{"compound": "third transition state in the aqueous cleavage of the Si-H bond of SiH2(GeH3)-H (a cluster model of SiGe) by OH⁻ with N(CH3)4⁺", "system": "3 further explicit waters, etchant at 1 mol/L, its parts already together, associative path; at this point: H transfer", "method": "B3LYP-D4/C-PCM", "Si-H distance (bond to the leaving group) [Å]": 3.434, "magnitude of the imaginary frequency [cm-1]": 873}
{"compound": "the reactant complex of the gas-phase ligand exchange SiH(CH3)2(N(CH3)2) + Al(CH3)3 → Si(CH3)3(N(CH3)2) + AlH(CH3)2", "system": "singlet", "method": "ωB97X-D3(BJ)", "Si-H distance (bond that the reaction breaks) [Å]": 1.48, "Si-H Mayer bond order (bond that the reaction breaks)": 0.96, "Al-C distance (bond that the reaction breaks) [Å]": 1.98, "Al-C Mayer bond order (bond that the reaction breaks)": 1.04, "Si-C distance (bond that the reaction forms) [Å]": 3.42, "Si-C Mayer bond order (bond that the reaction forms)": 0.04}
{"compound": "the reactant complex of the gas-phase insertion SiH(N(CH3)2)3 + SiCl2 → CH3N(CH3)Si(N(CH3)2)(SiHCl2)N(CH3)CH3", "system": "singlet", "method": "ωB97X-D3(BJ)", "Si-H distance (bond that the reaction breaks) [Å]": 1.47, "Si-H Mayer bond order (bond that the reaction breaks)": 1.01, "Si-Si distance (bond that the reaction forms) [Å]": 3.10, "Si-Si Mayer bond order (bond that the reaction forms)": 0.00, "Si-H distance (bond that the reaction forms) [Å]": 3.67, "Si-H Mayer bond order (bond that the reaction forms)": 0.00}